DFT results

r²SCAN run on amorphous In-Ga-Zn-O (In:Ga:Zn = 1:4:1), O atom (bonded to 2 Ga and 1 Zn; 3.29 Å from the defect) at interstitial H (charge -1; as H on metal; nearest metals Ga at 1.6 Å, Zn at 1.8 Å, Ga at 2.8 Å, Ga at 2.9 Å and Ga at 3.0 Å) (remark: such values missed their lab check; a learned potential made the glass; usually not the lowest form at this charge) finished: ¹⁷O quadrupole coupling C_Q (eQV_zz/h) = 4.93 MHz, electric field gradient asymmetry parameter = 0.56
r²SCAN run on amorphous InGaO_x (In/Ga = 1/1), O atom (neighbours Ga at 1.87 Å (which has 4 O), Ga at 1.99 Å (5 O), In at 2.06 Å (4 O); 3.91 Å from the defect) at an O vacancy (charge 0; the missing O was bonded to 3 Ga; nearest metals Ga at 1.4 Å, Ga at 1.9 Å, Ga at 2.3 Å, In at 3.4 Å and Ga at 3.7 Å) (remark: such values missed their lab check; a learned potential made the glass) finished: ¹⁷O quadrupole coupling C_Q (eQV_zz/h) = 5.28 MHz, electric field gradient asymmetry parameter = 0.36
LAK on r2SCAN geometries run on amorphous In-Ga-Zn-O (In:Ga:Zn = 2:1:1), O atom (bonded to 2 In and 2 Ga; to 2 In and 1 Ga without the defect; 2.93 Å from the defect) at an O vacancy with one H 2.9 Å away (charge -1; as H on metal; the missing O was bonded to 2 In, 1 Ga and 1 Zn; the metals nearest to the vacant site are Ga at 1.6 Å, In at 1.9 Å, Zn at 2.3 Å, In at 2.3 Å and Zn at 3.0 Å) (remark: such values missed their lab check; a learned potential made the glass; it may ionize in a larger cell; metals trap two of the electrons, and in HSE06 such forms are almost never as stable as charge +1) finished: ¹⁷O quadrupole coupling C_Q (eQV_zz/h) = -2.12 MHz
r²SCAN run on amorphous In-Zn oxide (In:Zn = 5:1), O atom (bonded to 3 In at 2.07 to 2.14 Å), defect-free, quenched sample 5 (remark: such values missed their lab check; a learned potential made the glass) finished: ¹⁷O quadrupole coupling C_Q (eQV_zz/h) = 3.97 MHz, electric field gradient asymmetry parameter = 0.49
HSE06 on r2SCAN geometries run on amorphous InGaO_x (In/Ga = 1/2), O atom (bonded to 3 Ga; 3.84 Å from the defect) at interstitial H (charge -1; as H on metal; nearest metals Ga at 1.6 Å, In at 1.9 Å, Ga at 2.9 Å, Ga at 3.3 Å and In at 3.6 Å) (remark: such values missed their lab check; a learned potential made the glass; usually not the lowest form at this charge) finished: ¹⁷O quadrupole coupling C_Q (eQV_zz/h) = 5.30 MHz
r²SCAN run on amorphous GaZnO_x (Ga/Zn = 1/5), O atom (bonded to 1 Ga and 2 Zn at 1.83 to 1.96 Å), melt-quench model no. 5, without defects (remark: such values missed their lab check; a learned potential made the glass) finished: ¹⁷O quadrupole coupling C_Q (eQV_zz/h) = 4.72 MHz, electric field gradient asymmetry parameter = 0.54
LAK on r2SCAN geometries run on amorphous In-Ga-Zn oxide (In:Ga:Zn = 5:1:6), O atom (bonded to 2 Ga and 1 Zn; 1.93 Å from the defect) at interstitial H (charge -1; as a hydroxyl; nearest metals Zn at 2.6 Å, In at 2.7 Å, Ga at 2.8 Å, In at 2.9 Å and In at 2.9 Å) (remark: such values missed their lab check; a learned potential made the glass; it may ionize in a larger cell; metals trap two of the electrons, and in HSE06 such forms are almost never as stable as charge +1) finished: ¹⁷O quadrupole coupling C_Q (eQV_zz/h) = 4.51 MHz
r²SCAN run on amorphous In-Ga-Zn oxide (In:Ga:Zn = 2:3:1), O atom (bonded to 1 In, 1 Ga and 1 Zn at 1.80 to 2.11 Å), defect-free, quenched sample 8 (remark: such values missed their lab check; a learned potential made the glass) finished: ¹⁷O quadrupole coupling C_Q (eQV_zz/h) = 3.54 MHz, electric field gradient asymmetry parameter = 0.70